We ran RPBE//r²SCAN+rVV10 on the ligand transfer Cl* + Zn(C2H5)2 → C2H5* + ZnCl(C2H5), which hands C2H5 to a top Ga atom (originally bonded to 3 N and 2 Cl) on GaN(0001) at θ(Cl) = 0.75 ML with respect to top-layer Ga (1.05 nm² supercell) (remark: r2SCAN+rVV10 missed its lab check on barriers; the polar slab has an unscreened field) and found that its activation barrier (from the start of the path) is 1.69 eV, its transition-state energy (relative to the separated reactants) is 1.99 eV, its reverse barrier (from the adsorbed products) is 0.81 eV and its overall barrier (largest rise from any state to a later one, desorption included) is 1.99 eV.
When the etch step F2(g) → F (on a further Si and a further Ge) + F (on the site's own Ge), with the surface's Si-Ge parted (the first reaction of F2 near the Ge-Ge back bond of (*Ge)GeF3; once the site has reacted with 2 F2) on Si0.5Ge0.5(100)-(2×1), with one F on each dimer atom (1.22 nm² cell) is calculated with HSE06-D3(BJ)//r²SCAN+rVV10 (remark: r2SCAN+rVV10 missed its lab check on barriers; a lower path may exist; another bond may react more easily; one random arrangement of the alloy; the saddle may be that of another motion), the activation barrier (from the adsorbed state) is 0.07 eV, the transition-state energy (relative to the separated reactants) is 0.03 eV, the reverse barrier is 5.80 eV and the overall barrier (largest rise from any state to a later one) is 0.07 eV.
We ran RPBE//r²SCAN+rVV10 on the ligand transfer F* + SiBr4 → Br* + SiFBr3, which hands Br to a top Al atom (originally bonded to 2 O and 2 F) on fluorinated α-Al2O3(0001) with 10.2 F/nm² (1.37 nm² supercell) (remark: r2SCAN+rVV10 missed its lab check on barriers; the starting site has a lower form) and found that its activation barrier (from the adsorbed state) is 0.75 eV, its transition-state energy (relative to the separated reactants) is 1.35 eV, its reverse barrier (from the adsorbed products) is 1.16 eV and its overall barrier (largest rise from any state to a later one, desorption included) is 1.35 eV.
When the reaction AlCH3(g) + H* → AlH(CH3)* (insertion in a surface bond) at a surface C atom at a step's edge on 4H-SiC(0001) with bilayer steps and an adsorbed H layer (2.62 nm² supercell) is calculated with ωB97M-V//r²SCAN+rVV10 (remark: not checked against measurements; a barrierless path may exist), the activation barrier (from the adsorbed state) is 1.66 eV, the transition-state energy (relative to the separated reactants) is 1.38 eV, the reverse barrier is 2.65 eV and the overall barrier (largest rise from any state to a later one) is 1.66 eV.
When the reaction O-H* + InMe3 → O-InMe2* + CH4 (first ligand exchange) on 2×1-reconstructed Ge(100) with OH and H sharing each dimer and no alternation of the OH side along the row (1.28 nm² supercell) is calculated with RPBE//r²SCAN+rVV10 (remark: r2SCAN+rVV10 missed its lab check on barriers), the activation barrier (from the adsorbed state) is 0.46 eV, the transition-state energy (relative to the separated reactants) is 0.61 eV, the reverse barrier (from the adsorbed products) is 1.61 eV and the overall barrier (largest rise from any state to a later one, desorption included) is 0.61 eV.
We ran rev-vdW-DF2//r²SCAN+rVV10 on the reaction Zr-O-H* + SiH3(NiPr2) → Zr-O-SiH3* + HNiPr2 (next cycle's ligand exchange; following O-H* + ZrCl4 → O-ZrCl3* + HCl and then O-ZrCl3* + H2O → O-ZrCl2(OH)* + HCl and then O-ZrCl2(OH)* + H2O → O-ZrCl(OH)2* + HCl and then O-ZrCl(OH)2* + H2O → O-Zr(OH)3* + HCl; the grafted Zr is bonded to one O and one OH of the surface) on (101)-oriented alpha-cristobalite SiO2 with a silanol number of 4.9 OH/nm2 (all single silanols) (cell area 1.63 nm²) (remark: r2SCAN+rVV10 missed its lab check on barriers; a higher saddle may lie on the way) and found that its activation barrier (from an intermediate) is 0.37 eV and its transition-state energy (relative to the separated reactants) is -0.82 eV.
We ran r²SCAN+rVV10 on the reaction O-H* + SnI4 → O-SnI3* + HI (first ligand exchange) on hydroxylated bixbyite In2O3(111) (3.4 bridging OH nm⁻²) (1.78 nm² supercell) (remark: this method missed its lab check on barriers; a lower path may exist; the saddle may be that of another motion) and found that its activation barrier (from the adsorbed state) is 1.58 eV, its transition-state energy (relative to the separated reactants) is -0.16 eV, its reverse barrier (from an intermediate) is 0.43 eV and its overall barrier (largest rise from any state to a later one, desorption included) is 1.84 eV.
We ran ωB97M-V//r²SCAN+rVV10 on the ligand transfer F* + SiI4 → I* + SiFI3, which hands I to a top Li atom (originally bonded to 5 F) on LiF(100) surface (1.18 nm² supercell) (remark: r2SCAN+rVV10 missed its lab check on barriers) and found that its activation barrier (from the adsorbed state) is 0.95 eV, its transition-state energy (relative to the separated reactants) is 0.43 eV and its reverse barrier (from the adsorbed products) is 0.21 eV.
We ran RPBE//r²SCAN+rVV10 on the reaction Al(CH3)3(g) → Al(CH3)2* + CH3* (dissociative adsorption; Al(CH3)2 goes to the N rest atom and CH3 to the In adatom) at an adatom and the nearest rest atom (bare In and bare N) on clean InN(000-1) 2x2, In adatom model (1.30 nm² supercell) (remark: r2SCAN+rVV10 missed its lab check on barriers) and found that its activation barrier (from the adsorbed state) is 0.03 eV, its transition-state energy (relative to the separated reactants) is -1.23 eV and its reverse barrier is 1.10 eV.
We ran r²SCAN+rVV10 on the reaction O-H* + ZrBr4 → O-ZrBr3* + HBr (first ligand exchange) on monoclinic ZrO2(-111) ALD starting surface with 4.5 bridging hydroxyls (OH) per nm² (1.33 nm² supercell) (remark: this method missed its lab check on barriers) and found that its activation barrier (from the adsorbed state) is 0.79 eV, its transition-state energy (relative to the separated reactants) is -2.33 eV, its reverse barrier (from an intermediate) is 1.00 eV and its overall barrier (largest rise from any state to a later one, desorption included) is 1.40 eV.
We ran HSE06-D3(BJ)//r²SCAN+rVV10 on the etch step O3(g) → O (on 1 S) + O2 (near the surface, with no covalent bond to it) (O3 breaking its O-O bond) on monolayer WS2 (1.39 nm² cell) (remark: not checked against measurements; a spin crossing wasn't calculated; its electronic state is in doubt) and found that its activation barrier (from the adsorbed state) is 0.97 eV, its reverse barrier is 3.15 eV and its overall barrier (largest rise from any state to a later one) is 0.97 eV.
We ran PBE0-D3(BJ) on r²SCAN+rVV10 geometries on the reaction Si-O + H2 → Si-H + H-O of one molecule with one Si-O bond in amorphous SiO_x (x = 1.5) in a supercell of composition Si44O66 (for the bond with the lowest-energy transition state found) (remark: barely checked against measurements; the glass is a bond-switching model; probably about 0.2 eV too low, to judge by coupled cluster on molecules) and found that its activation barrier (from the molecule's lowest state beside the bond) is 1.94 eV.